Computed values

Compound; Space group; System; Method; Remark; Result
hexagonal InN; -; H in an interstitial position, charge +1; PBEsol; "from a small supercell, whose images affect the defect strongly; the host's gap nearly or wholly closes in this functional; rough, as an atom is too loosely held to be harmonic"; "on-site force constant of H (softest direction) 2.4 eV/Å²; on-site force constant of H (intermediate direction) 2.5 eV/Å²; on-site force constant of H (stiffest direction) 33.0 eV/Å²"
wurtzite BeO; P6_3mc; H in an interstitial position, charge +1; r2SCAN; rough, as an atom is too loosely held to be harmonic; "on-site force constant of H (softest direction) 1.2 eV/Å²; on-site force constant of H (intermediate direction) 1.2 eV/Å²; on-site force constant of H (stiffest direction) 53.8 eV/Å²"
3C-SiC; -; H at the C position, charge +1, H relaxed off the site, like an interstitial beside a vacancy; HSE06; from a small supercell, whose images affect the defect strongly; "on-site force constant of H (softest direction) 2.8 eV/Å²; on-site force constant of H (intermediate direction) 3.5 eV/Å²; on-site force constant of H (stiffest direction) 7.4 eV/Å²"
diamond-cubic Ge; Fd-3m; H substitutional, charge -3, H relaxed off the site, like an interstitial beside a vacancy; r2SCAN; "rough, as its electronic state depends on the k-points; rough, as an atom is too loosely held to be harmonic; sensitive to a small gap between the defect's levels"; "on-site force constant of H (softest direction) 0.5 eV/Å²; on-site force constant of H (intermediate direction) 0.5 eV/Å²; on-site force constant of H (stiffest direction) 14.2 eV/Å²"
BN; F-43m; H on N's site, charge -2, H relaxed off the site, like an interstitial beside a vacancy; PBEsol; "from a small supercell, whose images affect the defect strongly; rough, as a distortion around the defect is nearly unstable"; "on-site force constant of H (softest direction) 3.0 eV/Å²; on-site force constant of H (intermediate direction) 5.9 eV/Å²; on-site force constant of H (stiffest direction) 26.2 eV/Å²"
alpha-Al2O3; R-3c; H on O's site, charge +1; PBEsol; -; "on-site force constant of H (softest direction) 3.0 eV/Å²; on-site force constant of H (intermediate direction) 4.4 eV/Å²; on-site force constant of H (stiffest direction) 5.7 eV/Å²"
magnesium oxide (MgO); Fm-3m; H at the O position, charge +1; HSE06; -; on-site force constant of H (in any direction) 3.6 eV/Å²
zinc-blende Ge0.5Si0.5; F-43m; H in an interstitial position, ordered model, charge -1; PBEsol; from a small supercell, whose images affect the defect strongly; "on-site force constant of H (softest direction) 1.9 eV/Å²; on-site force constant of H (intermediate direction) 1.9 eV/Å²; on-site force constant of H (stiffest direction) 5.9 eV/Å²"
hexagonal GaN; -; H in an interstitial position, charge +1; HSE06; rough, as an atom is too loosely held to be harmonic; "on-site force constant of H (softest direction) 1.2 eV/Å²; on-site force constant of H (intermediate direction) 1.2 eV/Å²; on-site force constant of H (stiffest direction) 47.7 eV/Å²"
zinc-blende GaAs; -; H at the As position, charge +2, H relaxed off the site; r2SCAN; rough, as an atom is too loosely held to be harmonic; "on-site force constant of H (softest direction) 0.9 eV/Å²; on-site force constant of H (intermediate direction) 0.9 eV/Å²; on-site force constant of H (stiffest direction) 10.0 eV/Å²"
m-ZrO2; -; H at the O position, threefold O site, charge +1; PBEsol; -; "on-site force constant of H (softest direction) 1.7 eV/Å²; on-site force constant of H (intermediate direction) 4.3 eV/Å²; on-site force constant of H (stiffest direction) 6.5 eV/Å²"
β-Si3N4; -; H in an interstitial position, charge +1; PBEsol; -; "on-site force constant of H (softest direction) 6.4 eV/Å²; on-site force constant of H (intermediate direction) 6.4 eV/Å²; on-site force constant of H (stiffest direction) 15.1 eV/Å²"
zinc-blende InP; F-43m; H in an interstitial position, charge -1; r2SCAN; rough, as an atom is too loosely held to be harmonic; "on-site force constant of H (softest direction) 1.8 eV/Å²; on-site force constant of H (intermediate direction) 2.3 eV/Å²; on-site force constant of H (stiffest direction) 2.6 eV/Å²"
ZB InAs; -; H in an interstitial position, charge +1; HSE06; rough, as an atom is too loosely held to be harmonic; "on-site force constant of H (softest direction) 0.5 eV/Å²; on-site force constant of H (intermediate direction) 0.5 eV/Å²; on-site force constant of H (stiffest direction) 16.7 eV/Å²"